Simulation summary

Formula, Case, Method, Remark, Result
bare Cu(111) slab, "reaction HfCl4 → HfCl3* + Cl* at a full inhibitor layer of hexafluoroacetylacetone (enol) (bound by Hhfac → C5HO2F6* + ½ H2; 2.7 per nm²), 1.48 nm² supercell, gas pressure 10 Pa", transition-state theory on optB88-vdW//r2SCAN+rVV10, "not checked against measurements; from a constrained structure, not a true saddle; the inhibitors move aside, over an unknown barrier; the top may be a constrained point on the way into the layer; with estimated vibrations", "log10(r_net / s⁻¹) per site at 150 °C, competing reactions neglected -6.5; log10(r_net / s⁻¹) per site at 250 °C, competing reactions neglected -5.1; log10(r_net / s⁻¹) per site at 350 °C, competing reactions neglected -4.2"
clean (100) surface of TiN, "reaction Ru(cymene)(chd) → Ru(cymene)* + chd* (Ru(cymene)(chd) = (1,3-cyclohexadiene)(p-cymene)ruthenium) at a full inhibitor layer of acetic acid (bound by AcOH → C2H3O2* + ½ H2; 5.6 per nm²), 1.78 nm² supercell, gas pressure 10 Pa", transition-state theory on rev-vdW-DF2//r2SCAN+rVV10, "not checked against measurements; a surface atom is drawn up, over an unknown barrier; from a constrained structure, not a true saddle; its electronic state is in doubt; the inhibitors move aside, over an unknown barrier; with estimated vibrations", "log k (base 10, k in s⁻¹) for the surface reaction from the adsorbed state at 250 °C -53.4"